According to r²SCAN, O10P2Sn5(110) surface in P-1 (top layer O, then Sn) has a displacement of surface oxygen atoms away from the middle of the slab of -0.91 Å.
According to r²SCAN, NiSi3Sr(100) surface in I4mm (top layer NiSi3Sr, then NiSi3Sr) has a displacement of surface strontium atoms away from the middle of the slab of 0.12 Å and a displacement of surface nickel atoms away from the middle of the slab of -0.21 Å.
At the r²SCAN level, wurtz-stannite Cu2MgSe4Si(010) surface (top layer 2 Se, then 2 Cu) shows a displacement of surface selenium atoms away from the middle of the slab of 0.08 Å.
According to r²SCAN, the (101) surface of Pr2O2Te in I4/mmm (ending in Pr over O) has a displacement of surface praseodymium atoms away from the middle of the slab of -0.25 Å.
According to r²SCAN, O6PdSe2(010) surface in P2_1/c (top layer O, then O, Se, O and Pd) has a displacement of surface oxygen atoms away from the middle of the slab of 0.33 Å.
At the r2SCAN+rVV10 level, the (100) surface of Sr2ZnAsP in Cmc21 (ending in Sr2ZnAsP over Sr2ZnAsP) shows a displacement of surface strontium atoms away from the middle of the slab of -0.10 Å, a displacement of surface phosphorus atoms away from the middle of the slab of -0.01 Å, a displacement of surface zinc atoms away from the middle of the slab of -0.10 Å and a displacement of surface arsenic atoms away from the middle of the slab of 0.08 Å.
At the r2SCAN+U level, NiO4S(110) surface in Cmcm (top layer O, then S and 2 O) shows a displacement of surface oxygen atoms away from the middle of the slab of -0.02 Å.
According to r²SCAN, Ru3Ta(110) surface in Pm-3m (top layer a half layer of Ru, then TaRu) has a displacement of surface ruthenium atoms away from the middle of the slab of -0.17 Å.
According to r2SCAN+rVV10, Ba3Se8V2(0001) surface in R-3m (top layer Ba, then 3 Se) has a displacement of surface barium atoms away from the middle of the slab of -0.15 Å.
At the r2SCAN+U level, the (111) surface of NiMnSc2O6 in P21/c (ending in 3 O over 2 O) shows a displacement of surface oxygen atoms away from the middle of the slab of -0.09 Å.
At the r²SCAN level, S4SbSc5(011) surface in Immm (top layer a half layer of Sc, then S, Sc, S and Sc) shows a displacement of surface scandium atoms away from the middle of the slab of -0.16 Å.
According to r2SCAN+U, MgO2V(10-14) surface in R-3m (top layer MgO2V, then MgO2V) has a displacement of surface oxygen atoms away from the middle of the slab of 0.01 Å, a displacement of surface vanadium atoms away from the middle of the slab of -0.03 Å and a displacement of surface magnesium atoms away from the middle of the slab of -0.04 Å.
At the r²SCAN level, the (100) surface of YSc2 in C2/m (ending in Y over Sc) shows a displacement of surface yttrium atoms away from the middle of the slab of -0.02 Å.
According to r²SCAN, AgY(100) surface in Pm-3m (top layer a half layer of Ag, then Y) has a displacement of surface silver atoms away from the middle of the slab of -0.12 Å.
According to r²SCAN, BiSc2Se(10-14) surface in R-3m (top layer Sc, then BiSe) has a displacement of surface scandium atoms away from the middle of the slab of -0.24 Å.
At the r²SCAN level, calcite CCaO3(10-11) surface (top layer a half layer of CaO2, then CO) shows a displacement of surface calcium atoms away from the middle of the slab of -0.42 Å.
According to r²SCAN, BiIn6(11-20) surface in R-3 (top layer a half layer of Bi, then In) has a displacement of surface bismuth atoms away from the middle of the slab of -0.52 Å.
At the r²SCAN level, the (101) surface of Sn3GeO5 in P21 (ending in Sn over Sn and 2 O) shows a displacement of surface tin atoms away from the middle of the slab of -0.02 Å.
At the r²SCAN level, the (101) surface plane of hardystonite (Ca2O7Si2Zn) (top layer O (out of 3 O), then Ca, 2 O (out of 3 O) and Si) shows a displacement of surface oxygen atoms away from the middle of the slab of 0.02 Å.
According to r2SCAN+U, LaMnO6Sb(0001) surface in P312 (top layer a half layer of La, then 3 O) has a displacement of surface lanthanum atoms away from the middle of the slab of -0.58 Å.
At the r2SCAN+rVV10 level, C16H12CdCl2N4O2(10-1) surface in C2/c (top layer H, then H (out of CH), a half layer of C, C (out of CH), H (out of CH), a half layer of C, C (out of CH), H and C) shows a displacement of surface hydrogen atoms away from the middle of the slab of 0.04 Å.
At the r²SCAN level, pyrite-type O2Pb(111) surface in Pa-3 (top layer 3 O, then Pb4O2) shows a displacement of surface oxygen atoms away from the middle of the slab of 0.08 Å.
At the r²SCAN level, La3Ni(100) surface in Pnma (top layer 2 La, then Ni) shows a displacement of surface lanthanum atoms away from the middle of the slab of -0.21 Å.
At the r²SCAN level, the (210) surface of rock-salt MgS in Fm-3m (ending in half a plane of MgS over MgS) shows a displacement of surface magnesium atoms away from the middle of the slab of -0.19 Å and a displacement of surface sulfur atoms away from the middle of the slab of 0.10 Å.